Calculated properties

Q: What does r²SCAN give for YPdPtZn in R3m?
A: The ρλ figure of merit along the worst transport axis is 22.6 ×10⁻¹⁶ Ω m².

Q: What does r²SCAN give for tetragonal Ca2Pt3ZnGe4 in P-4m2?
A: The ρλ figure of merit along the worst transport axis is 21.7 ×10⁻¹⁶ Ω m².

Q: What does r²SCAN give for Ni8AlP2 in Immm?
A: The ρλ figure of merit along the worst transport axis is 19.2 ×10⁻¹⁶ Ω m².

Task: estimate the r²SCAN result for monoclinic Ba3Zn4Si2 in C2/m.
Answer: ρλ figure of merit along the worst transport axis 69.0 ×10⁻¹⁶ Ω m² and transport spin polarization P_t -4 %